Y3PdIn2Al3 (space group P-62m) by SevenNet-l3i5 (machine-learned potential) => volume 22 Å³ per atom